Simulation summary

Calculations on a Ga atom (bonded to 4 O; 3.36 Å from the defect) at interstitial H (charge +1; as a hydroxyl; nearest metals Ga at 2.3 Å, Ga at 2.5 Å, In at 3.2 Å, Ga at 3.4 Å and In at 3.5 Å) in amorphous InGaZnO4 cooled from the melt at 270 K/ps with DFT (r2SCAN) (remark: not checked against measurements; a learned potential made the glass; includes a lasting rearrangement of the glass; without the cell's charged background, about 0.2 eV higher per unit of positive charge; with the core hole its sign may differ) yield an initial-state gallium 1s core-electron binding energy minus its mean value in the film without defects of -0.01 eV and an initial-state Ga 1s core-level binding energy shift relative to the same atom in the defect-free structure of 0.02 eV. With r²SCAN+rVV10//rev-vdW-DF2, we obtain for the reaction Co(acac)* → Co(CH3C(O)CHC(CH2)O)* + H* on Si-terminated CoSi2(111) (acac: acetylacetonate) (remark: this method puts whole depositions too far uphill) an energy of reaction with all species adsorbed separately of -0.54 eV. Calculations on a Ga atom (bonded to 4 O; 3.88 Å from the defect) at an O vacancy holding one H (charge -1; as H on metal; the missing O was bonded to 3 In and 1 Ga; nearest metals In at 1.8 Å, In at 2.4 Å, Ga at 2.6 Å, In at 3.5 Å and In at 3.6 Å) in amorphous mixed oxide of indium, gallium and zinc in the atomic proportions 2:1:1 with DFT (r2SCAN) (remark: not checked against measurements; a learned potential made the glass; it may ionize in a larger cell; metals trap two of the electrons, and in HSE06 such forms are almost never as stable as charge +1; includes a lasting rearrangement of the glass; without the cell's charged background, about 0.2 eV higher per unit of positive charge; with the core hole its sign may differ) yield an initial-state gallium 1s core-electron binding energy minus its mean value in the film without defects of 0.23 eV and an initial-state Ga 1s core-level binding energy shift relative to the same atom in the defect-free structure of 0.04 eV. Calculations on the gas-phase reaction InCl2(NEtMe) → InCl2(NHMe) + C2H4 with r²SCAN-D4//ωB97M-V (remark: not checked against measurements) yield a HTS − H_reactants at 298 K, single step of 242.2 kJ/mol. With RPBE + defect scattering theory, we obtain for substitutional Ge on the Si site (GeSi) in CoSi (cobalt monosilicide) [No. 198] (remark: not checked against measurements; only the initial slope, as a whole at.% may add far less) a residual resistivity per atomic percent in the dilute limit of 3.09 μΩ cm per at.%. Calculations on interstitial Ti in B4C [Cm] with r²SCAN with HSE06 band edges (remark: a lower state may be missing; less sure for a partly filled d or f shell; a charge may not be stable; an unsure finite-size correction; the host's gap may be too narrow) yield an ε(4+/3+) − Ev of 0.25 eV and an Ec − ε(4+/3+) of 3.55 eV. Calculations on the elementary step CHCHO* + * → CCHO* + H* on Mo(321) with RPBE//rev-vdW-DF2 yield an Ea from the adsorbed reactant of 0.48 eV. With scalar-relativistic MP2, we obtain for an isolated pair of neutral Cr and Os atoms (lowest electronic state found, head-on collision, by centre-of-mass energy) (remark: not checked against measurements) a r_min(E = 300 eV) of 0.842 Å, a r_min(E = 1000 eV) of 0.636 Å and a r_min(E = 3000 eV) of 0.4585 Å.